DFT results

dissociative electron attachment to gas-phase SbHCl<sub>2</sub> yielding SbCl<sub>2</sub>⁻ + H
functional: ωB97M-V//ωB97X-D3(BJ)
remark: not checked against measurements; a ground state's spin is unsure
E<sub>th</sub> (thermochemical, 0 K): 0.69 eV

PtSi(011) slab with one Sb atom substituted at the Pt site 1.0 Å below its Si-terminated surface, antimony atom shifts off its nominal site on relaxing, crystal axes b < a < c
functional: RPBE on rescaled rev-vdW-DF2 geometries
remark: the same calculation in rev-vdW-DF2 missed its lab check on pure metals
substitution energy of Sb for Pt (Sb referenced to gas-phase SbH<sub>3</sub> minus 3/2 H<sub>2</sub>, Pt to solid Pt): 0.37 eV

reaction BH<sub>3</sub>* + Br* → BH<sub>2</sub>* + HBr* on the Mo(111) surface
functional: harmonic transition-state theory on rev-vdW-DF2
remark: this method missed its lab check on barriers; only an estimate, as no saddle converged
lg(k<sub>f</sub>/s⁻¹) at 200 °C, site-normalised, unit coverages: -10.8
lg(k<sub>f</sub>/s⁻¹) at 300 °C, site-normalised, unit coverages: -6.5
lg(k<sub>f</sub>/s⁻¹) at 400 °C, site-normalised, unit coverages: -3.5
log10 of the reverse rate constant in s⁻¹ at 300 °C, per site at unit coverages: 12.0

gas-phase dissociation AlBr3(thf) → AlBr2(thf) + Br, thf: tetrahydrofuran
functional: B2GP-PLYP-D3(BJ)//ωB97X-D3(BJ)
remark: not checked against measurements
BDE at 0 K: 4.59 eV

tetragonal TiAlN<sub>2</sub> (#141), interstitial Pt diffusion, alloy with an ordered atomic arrangement
functional: optB86b-vdW on r2SCAN geometries
remark: not checked against measurements
energy barrier for migration parallel to [100]: 2.03 eV
migration barrier in all three dimensions: 2.32 eV
solution energy at the highest saddle point, relative to bulk Pt: 11.29 eV

In<sub>2</sub>O<sub>3</sub>:W (Ia-3, 6.25% of In sites, [W] = 1.9×10²¹ cm⁻³), neutral dopant in a periodic supercell, site coordinated by 6 O, undoped r2SCAN lattice parameters, site symmetry 2, without SOC
functional: TASK on r2SCAN geometries
remark: the same calculation in HSE06 missed its lab check; another form is close in energy, and other methods may prefer it
E<sub>F</sub> − E<sub>V</sub>: 4.256 eV
blue shift of the absorption edge: 1.614 eV

H-terminated Si(100)-(2×1) (one H per dimer atom), surface Si atom (bonded to 3 Si, and to C of the adsorbate; level with the adsorbate-free surface's top heavy atom) beside reacted CH2 (turned into CH3 (with H from the slab, on Si)), adsorbate coverage of 0.85 per nm²
functional: r2SCAN ΔSCF on r2SCAN+rVV10 geometries
remark: other products may be lower
Si 2p3/2 XPS binding energy referred to the vacuum level of the surface before adsorption and calibrated to a single measured peak: 104.14 eV
ΔBE(Si 2p3/2) vs. the substrate peak: 0.29 eV
initial-state term of ΔE<sub>B</sub>(Si 2p3/2) relative to the substrate line: 0.03 eV
core-hole screening contribution to the Si 2p3/2 BE shift relative to the substrate signal: 0.26 eV

H⁺ + Ca + 2e⁻ channel in the electron ionization of gas-phase CaH
functional: CCSD(T)//ωB97X-D3(BJ)
remark: not checked against measurements
E<sub>th</sub> (thermochemical, 0 K): 15.24 eV

baddeleyite-type hafnia, H<sub>i</sub> center, total magnetization (μB): 1 for q = 0, 0 for q = -1
functional: DD-r2SCAN
remark: one charge is never the lowest (negative U); the host also self-traps holes; such values missed their lab check
photoluminescence linewidth at 0 K for recombination of a valence-band hole with the defect in charge state -1: 0.57 eV

sublimation Zn2(C5H11N2)4(s) → Zn2(C5H11N2)4(g) (C5H11N2 has SMILES C=C(C)[N-]N(C)C), molecular lattice, space group P21, primitive-cell Z = 2
functional: PBE0-D4//rev-vdW-DF2
remark: the same calculation in rev-vdW-DF2 missed its lab check on differences between like compounds
ΔE<sub>sub</sub> (static, no vibrations): 125.1 kJ mol⁻¹
enthalpy of sublimation at 298 K, estimated as the static sublimation energy minus 2RT: 120.1 kJ mol⁻¹
change in D4 dispersion energy on sublimation (static, gas minus crystal): 143.4 kJ mol⁻¹

acetylacetone (enol) adsorbed on bare anatase TiO2(101), adsorbed without dissociation, 0.86/nm²
functional: r2SCAN+rVV10
adsorption energy, defined as E(adsorbate/surface) − E(surface) − E(free adsorbate): -1.31 eV

HCHO adsorbed on Si-terminated Mo3Si(110)
functional: detailed balance with unit sticking on RPBE//rev-vdW-DF2
remark: the same calculation in rev-vdW-DF2 missed its lab check on binding energies
log10 of the rate constant for desorption in s⁻¹ at 200 °C: 10.9
log10 of the rate constant for desorption in s⁻¹ at 300 °C: 11.9
log10 of the rate constant for desorption in s⁻¹ at 400 °C: 12.6

amorphous multicomponent oxide with In, Ga and Zn cations in a mole ratio of 4:1:1, O atom (bonded to 2 Ga and 1 Zn; 3.63 Å from the defect) at interstitial H (charge -1; as H on metal; nearest metals Zn at 1.7 Å, Ga at 1.7 Å, Zn at 2.3 Å, Zn at 2.7 Å and Ga at 3.1 Å)
functional: LAK on r2SCAN geometries
remark: such values missed their lab check; a learned potential made the glass; usually not the lowest form at this charge
¹⁷O C_Q: 5.12 MHz

IrHF<sub>5</sub>* → IrF<sub>5</sub>* + H* on Al/Ir-terminated IrAl(110)
functional: harmonic transition-state theory on r2SCAN+rVV10//rev-vdW-DF2
remark: the same calculation in rev-vdW-DF2 missed its lab check on barriers
log10(k<sub>f</sub>/s⁻¹) at 200 °C: 12.8
log10(k<sub>f</sub>/s⁻¹) at 300 °C: 12.8
log10(k<sub>f</sub>/s⁻¹) at 400 °C: 12.9
log10 of the reverse rate constant in s⁻¹ at 300 °C, per site at unit coverages: 2.8

cubic STO, B<sub>O</sub> center
functional: HSE06 + a hydrogenic model with r2SCAN's band mass
remark: an unsure finite-size correction; the host's gap is unsure
transition level ε(+5/+4) measured from the VBM: 3.31 eV
transition level ε(+5/+4) measured down from the CBM: 0.03 eV

gas-phase abstraction pathway from WCl<sub>6</sub> + SiCl<sub>3</sub> to WCl<sub>5</sub> + SiCl<sub>4</sub>
functional: ωB97X-D3(BJ)
bond length r(W–Cl) (reactant 1, reacting bond): 2.27 Å
W–Cl Mayer bond order in the first reactant (reacting bond): 1.17
Hirshfeld atomic charge on tungsten in reactant 1: 0.57 e

gas-phase reaction TiH4 + H2S → TiH3(SH) + H2
functional: transition-state theory on ωB97M(2)//ωB97M-V
remark: not checked against measurements; the reactants first form a complex; a lower saddle may have been missed; the barrier from the reactants' complex may be much higher; at the collision or kT/h limit
decadic logarithm of the rate per molecule (s⁻¹) at T = 200 °C with 100 Pa of the co-reactant: 6.9
decadic logarithm of the rate per molecule (s⁻¹) at T = 300 °C with 100 Pa of the co-reactant: 6.9
decadic logarithm of the rate per molecule (s⁻¹) at T = 400 °C with 100 Pa of the co-reactant: 6.8

tetragonal (P42/nmc) ZrO2 with In on 3.12% of the cation sites and Nb on 3.12% of the cation sites, stress-free, one quasi-random Zr30InNbO64 cell
functional: HSE06
remark: not checked against measurements
average high-frequency dielectric constant ε<sub>∞</sub>: 4.74

gaseous MoI2⁻, sextet, anion of: molybdenum diiodide
functional: ωB97X-D3(BJ)
distance from central Mo to ligand I: 2.720 Å
∠I–Mo–I: 180 °

hydroxylated (0001) surface of wurtzite ZnO with 5.6 bridging OH groups per nm², reaction O-H* + SiMe3(NMe2) → O-SiMe3* + HNMe2 (SiMe3(NMe2) = (dimethylamino)trimethylsilane), in-plane cell area 1.08 nm², pressure of the gas 10 Pa
functional: transition-state theory on r2SCAN+rVV10
remark: this method missed its lab check on sticking probabilities; a lower path may exist; includes a rearrangement of the surface; the polar slab has an unscreened field; with estimated vibrations
base-10 logarithm of the Arrhenius A factor for reaction from the adsorbed precursor state in s⁻¹ at 250 °C: 11.6
log10 k<sub>fwd</sub> (k<sub>fwd</sub> in s⁻¹, adsorbed reactant) at 250 °C: 2.5

the aqueous cleavage of the Si-O bond of Si(OH)3-OSi(OH)F2 (a cluster model of SiO2) by water, 3 further explicit waters, in pure water, associative path
functional: ωB97M-V/C-PCM//B3LYP-D4
remark: this method missed its lab check; in ωB97M-V/SMD it lies below a neighboring minimum, so is no barrier from that side
free energy of TS1 with respect to the isolated reactants at 25 °C (Si–O formation with 2 H transfers): 76.1 kJ mol⁻¹
free-energy change from the separated reactants to the second transition state (Si–O bond scission accompanied by hydrogen transfer) at 25 °C: 73.2 kJ mol⁻¹

hydroxylated m-ZrO<sub>2</sub>(-111) with 4.5 bridging OH/nm², methoxo(methyl)bis(methylcyclopentadienyl)hafnium adsorbed, in-plane cell area 1.33 nm², pressure of the gas 10 Pa
functional: transition-state theory on HSE06-D3(BJ)//r2SCAN+rVV10
remark: not checked against measurements; includes a rearrangement of the surface
log10(equilibrium coverage) of the molecularly adsorbed species at 250 °C, as a fraction of sites and with reactions neglected: -0.5

HfO2/SiO2 on Si(110), mean line of the regular Hf atoms inside the amorphous HfO2 in a stack
functional: r2SCAN ΔSCF on HSE06 geometries
remark: one small model of the interface
difference of the Hf 4f binding energy from that of gaseous HfF4 (the solid's counted from the valence band maximum of Si, and the gas's from the vacuum level): -8.50 eV

beta-silicon nitride, Ag<sub>Si</sub> center, total magnetization (μB): 1 for q = -2, 0 for q = -3
functional: HSE06
remark: such values missed their lab check
0 K emission peak width (FWHM) for capture of a CBM electron by the -2 charge state: 0.47 eV
photoluminescence linewidth at 0 K for recombination of a valence-band hole with the defect in charge state -3: 0.48 eV

gas-phase reaction cyclo[C(CH2CH3)(SiI3)CHCHCHCH] → EtCp + SiI3
functional: r2SCAN-D4//PBE0-D3(BJ)
remark: not checked against measurements
ΔH<sub>rxn</sub> at 298 K: 227.8 kJ mol⁻¹

zinc-blende Si<sub>0.5</sub>Ge<sub>0.5</sub>, interstitial Ta diffusion, an ordered alloy, path: the lowest for long-range travel, charge +1
functional: PBEsol
remark: not checked against measurements
migration barrier E<sub>m</sub>: 2.10 eV
activation volume for migration (positive when the barrier increases with pressure): 15.0 Å³
dE_m/dε for in-plane biaxial strain, (001) plane (ε > 0 in tension, min. over orientations): -110 meV/%
highest slope of migration energy vs. tensile biaxial strain in the (001) plane among hop orientations: -86 meV/%
(∂E<sub>m</sub>/∂ε)_min over orientations, uniaxial stress along [110], tension positive: -83 meV/%
largest (most positive) strain coefficient of the migration energy among orientations, under uniaxial tension along [110]: -22 meV/%

OH-terminated α-Al<sub>2</sub>O<sub>3</sub>(0001) with 15.3 bridging OH nm⁻², band of the O-H stretch of hydrogen-bonded OH bonded to two Al (the lower in wavenumber of 2 such; one mode per cell) at the reacting site after the step O-H* + MoCl5 → O-MoCl4* + HCl, computational cell 1.4 nm² in area
functional: PBEsol
remark: such values missed their lab check in r2SCAN+rVV10; the product may have lower forms
harmonic frequency: 3386 cm^-1

bare W(110) versus amorphous SiO2 with 4.1 OH per nm², initial uptake of bis(cyclopentadienyl)dimethylhafnium after the inhibitor trimethoxy(propyl)silane (100 Pa; a full layer wherever it stays), precursor at 10 Pa
functional: transition-state theory on rev-vdW-DF2//r2SCAN+rVV10 (no better than guessing on published processes)
remark: this method missed its lab check on sticking probabilities; first steps on ideal surfaces, not a film's selectivity; one patch of a glass that a learned potential made; the limits are for a further step that takes 1 s or no time; the slab has a lower form; this approach missed its lab check on selectivity
lower limit of log_10[R<sub>uptake</sub>(W(110))/R<sub>uptake</sub>(SiO<sub>2</sub>)] at 150 °C: -19.7
upper limit of the log10 uptake-rate ratio W(110)/SiO<sub>2</sub> at 150 °C: -17.0

bare Ru(0001) substrate, ordered monolayer of the carboxylic acid C7H6O2 (R-COOH → RCOO* + ½ H2, R = phenyl), packing density 3.17 molecules/nm², 1 per supercell
functional: BEEF-vdW on rev-vdW-DF2 geometries
remark: this kind of calculation missed its lab check; such changes were mostly too negative
work function change upon coating: -1.45 eV

bare MgO(100), N atom (bonded to 2 C and Zr) of intact adsorbed Zr(NEtMe)4, coverage 0.71 per nm²
functional: r2SCAN on r2SCAN+rVV10 geometries
Bader effective charge of nitrogen in the ground state: -1.27 e
q<sub>Bader</sub>(N) with the core hole (hole charge included): -1.21 e
Bader electrons gained by the adsorbate upon core-hole creation (overestimates the charge transfer): 0.16

amorphous multicomponent oxide with In, Ga and Zn cations in a mole ratio of 2:1:2, O atom (bonded to 3 In and 1 Zn; 3.95 Å from the defect) at an O vacancy holding two H (charge +2; as one H on metal and a hydroxyl; the missing O was bonded to 2 In and 2 Zn; nearest metals In at 2.2 Å, In at 2.6 Å, Zn at 2.7 Å, Zn at 3.0 Å and In at 3.8 Å)
functional: HSE06 on r2SCAN geometries
remark: such values missed their lab check; a learned potential made the glass; the structure isn't a minimum in HSE06
¹⁷O C_Q: -1.55 MHz

tetragonal Y<sub>4</sub>Co<sub>3</sub>Ga<sub>16</sub> (#123), r2SCAN-optimized geometry
functional: PBEsol
ρλ along the a axis at constant λ: 29.6 ×10⁻¹⁶ Ω m²
c-axis ρ₀λ figure of merit in the constant-mean-free-path approximation: 88.7 ×10⁻¹⁶ Ω m²
resistivity-mean free path product ρλ in the constant-λ approximation (from the orientationally averaged conductivity): 38.1 ×10⁻¹⁶ Ω m²